Within r²SCAN+rVV10, B-doped wurtzite Al₀.₆₇Sc₀.₃₃N with B on 16.7% of cation sites ((0001) film at +2% biaxial strain, one quasi-random Al24Sc16B8N48 cell) (remark: not checked against measurements) is found to have an ε11^S (static, ⊥ c) of 11.25 and a static dielectric tensor component ε33 at fixed strain of 18.02.
Within DFT-LDA, wurtzite AlN alloyed with Mg and Mo at 12.5% and 4.17% of the cation sites, respectively (stress-free, one quasi-random Al40Mg6Mo2N48 cell) (remark: not checked against measurements) is found to have a cell parameter a of 3.141 angstrom and a c-axis length of 4.955 angstrom.